Calculated properties

compound	symmetry	system	functional	result
Rb2AgI3	P-3m1	with the lattice vectors of K2AgI3	DFT (r2SCAN)	mean nearest-neighbor separation 3.313 Å; average nearest-neighbor distance at the 6-coordinate Rb site 3.517 Å
2H-gallium antimonide	-	with the lattice vectors of AlSb	DFT (PBE)	mean nearest-neighbor separation 2.695 Å; average nearest-neighbor distance at the 4-coordinate Ga site 2.698 Å